Ca₆Sn₂O (Fm3̄m), neutral Sn vacancy (V_Sn), 36-atom cell by HSE06 hybrid DFT (remark: doubtful: the moment doesn't fit the electron count, so bands are partly filled on this k-mesh) -> computed largest eigenvalue gap in the neighborhood of the Fermi level 0.291 eV, computed electronic gap between occupied and empty levels 0.000 eV, total magnetization of the cell 1.5 μ_B, maximum site-projected spin moment 0.019 μ_B